First-principles data

| crystal | space group | functional | remark | result | experiment |
|---|---|---|---|---|---|
| intermetallic ScPd2Tl | Fm-3m | r2SCAN | - | rigidity modulus 33 GPa; elastic modulus (E) 91 GPa | - |
| barium osmium boride BaOs4B4 | P4_2/n | PBE | - | magnetization M 0.0 μ_B/atom | - |
| Ca2IrZn3 | R-3m | r²SCAN+rVV10 | - | ρ 7.15 g/cc; energy of cohesion 3.24 eV atom⁻¹; total DOS at the Fermi energy 0.57 per eV per atom | - |
| intermetallic Cs3SrTlPb3 | P2_1/m | HSE06 | - | calculated lowest direct bandgap 0.50 eV | - |
| copper iron chloride CuFeCl4 | Cmcm | r²SCAN+rVV10 | - | calculated lowest direct bandgap 0.48 eV | - |
| Hf2Br6Cl | C2 | r²SCAN+rVV10 | the crystal is unstable | reaction energy for loss of bromine as a solid 1.76 eV atom⁻¹ | - |
| Cs2WNF5 | I4mm | r2SCAN | - | atomic volume 22 A^3/atom | - |
| COS | R3m | r2SCAN | - | magnetization M 0.0 μ_B/atom | - |
| ZnS2O7 | P1 | HSE06 | - | calculated energy gap 6.5 eV | - |
| lanthanum telluride LaTe3 | Cmcm | r²SCAN+rVV10 | - | ρ 6.70 g/cc; energy of cohesion 4.19 eV atom⁻¹; total DOS at the Fermi energy 0.196 per eV per atom | density = 6.88 g/cm³ (orthorhombic (pseudotetragonal)) |
| K2UCmO6 | I4/mmm | r²SCAN+U | - | ρ 6.80 g/cc; formation energy ΔE_cp relative to the most competing phases 40 meV/atom | - |
| intermetallic Cs2HgPb | Cmcm | HSE06 | - | calculated lowest direct bandgap 0.71 eV | - |
| lithium zinc gold sulfide LiZnAuS2 | Pccm | r²SCAN+rVV10 | - | magnetization M 0.0 μ_B/atom | - |
| rubidium silver titanium fluoride Rb4Ag2Ti3F20 | I-4m2 | r²SCAN+U | - | ρ 3.03 g/cc; formation energy ΔE_cp relative to the most competing phases 86 meV/atom | - |
| lithium aluminum boride LiAl2B2 | R-3m | PBE | - | formation energy -0.1 eV atom⁻¹ | - |
| cesium potassium vanadium chloride CsKV2Cl6 | P-6m2 | r²SCAN+U | - | maximum local magnetic moment 2.45 μ_B; saturation magnetization 0.00 T; energy of the lowest non-ferromagnetic order relative to the ferromagnetic state -110 meV per magnetic atom | - |
| strontium magnesium nitride SrMg2N2 | P-3m1 | r²SCAN+rVV10 | - | ρ 3.83 g/cc; formation energy ΔE_cp relative to the most competing phases -42 meV/atom; energy of cohesion 3.96 eV atom⁻¹ | - |
| KBrO3 | R3m | derived from diffusion Monte Carlo on cohesion (with LDA's fixed nodes, against r²SCAN+rVV10) | - | decrease in cohesive energy E_coh with diffusion Monte Carlo (DMC) 0.20 eV atom⁻¹ | - |
| TlAlSi2S6 | I4/mcm | r²SCAN+rVV10 | - | K_0 22 GPa | - |
| NiMnO2(OH)2 | P2_1/c | r2SCAN | - | formation energy -1.5 eV atom⁻¹ | - |
| SiClF3 | P2_1/c | r²SCAN+rVV10 | - | formation energy -2.9 eV atom⁻¹ | - |
| LaFeSiH | P4/nmm | r2SCAN | - | ρ 5.60 g/cc; formation energy ΔE_cp relative to the most competing phases 18 meV/atom; energy of cohesion 4.50 eV atom⁻¹; total DOS at the Fermi energy 0.11 per eV per atom | - |
| strontium magnesium arsenide SrMg2As2 | P-3m1 | G0W0@HSE06 | - | lowest direct QP gap from one-shot GW starting from HSE06 2.84 eV; difference between the lowest direct and fundamental band gaps (E_dir − E_g) from G₀W₀ on top of HSE06 0.33 eV | - |
| cesium calcium antimonide CsCaSb | P6_3/mmc | PBE | - | atomic volume 48 A^3/atom | - |
| lead tungsten oxide PbW3O9 | Cmcm | r2SCAN | - | atomic volume 14 A^3/atom | - |
| radium zinc silicide RaZn2Si2 | I4/mmm | PBE | - | ρ 6.32 g/cc; energy of cohesion 2.74 eV atom⁻¹; total DOS at the Fermi energy 0.19 per eV per atom | - |
| rock-salt RbI | Fm-3m | r²SCAN+rVV10 | - | calculated energy gap 4.4 eV | band gap = 6.1 eV (rocksalt) |
| cerium rhodium silicide CeRh2Si | Cmcm | r2SCAN | the magnetic order is undecided | maximum local magnetic moment 0.78 μ_B; saturation magnetization 0.00 T; magnitude of the spin polarisation of the Fermi-level density of states 0.0 %; energy of the lowest non-ferromagnetic order relative to the ferromagnetic state -2 meV per magnetic atom | - |
| TaVW4Ga2 | P-4m2 | r2SCAN | - | atomic volume 15 A^3/atom | - |
| FeO(OH) | Pca21 | r²SCAN+U | - | ρ 4.42 g/cc; formation energy ΔE_cp relative to the most competing phases 6 meV/atom | FeO(OH) (orthorhombic): density = 4.26 g/cm³ (298 K) |
| thallium zirconium oxide Tl4ZrO4 | C2/m | r²SCAN+rVV10 | - | magnetization M 0.0 μ_B/atom | - |
| chromium platinum germanide Cr4Pt3Ge | P4/mmm | PBE | - | magnetization M 0.0 μ_B/atom | - |